Simulation summary

We ran r2SCAN on CsUP₃O₁₁ (P2₁/c) and found that its Cs 5p PDOS per atom integrated over occupied states is 6.0, its normalized first moment of the occupied Cs 5p projected density of states about the VBM is -5.60 eV, its U 6d PDOS per atom integrated over occupied states is 1.7, its normalized first moment of the occupied U 6d projected density of states about the VBM is -3.38 eV, its U 5f PDOS per atom integrated over occupied states is 2.6 and its normalized first moment of the occupied U 5f projected density of states about the VBM is -1.47 eV.
When AgHfTeO6 (C2/c) is calculated with r2SCAN, the Ag 4d PDOS per atom integrated over occupied states is 9.4, the normalized first moment of the occupied Ag 4d projected density of states about the VBM is -2.68 eV, the Hf 5d PDOS per atom integrated over occupied states is 1.6, the normalized first moment of the occupied Hf 5d projected density of states about the VBM is -3.60 eV, the Te 5s PDOS per atom integrated over occupied states is 0.7 and the normalized first moment of the occupied Te 5s projected density of states about the VBM is -9.58 eV.